DFT results

At the the learned potential PET-OMATPES (at r2SCAN's structures) level, ZrNiSb (Pnma) shows a formation energy by a learned potential of -0.696 eV per atom, a height above the mixture of other formulas by a learned potential of 18 meV per atom and a pressure by a learned potential at DFT's cell of 0.0 GPa. At the the learned potential PET-OMATPES (at r2SCAN's structures) level, Fe2IrSi (F-43m) shows a formation energy by a learned potential of -0.372 eV per atom, a height by a learned potential above the mixture, or above the other try of -5 meV per atom and a pressure by a learned potential at DFT's cell of 1.7 GPa.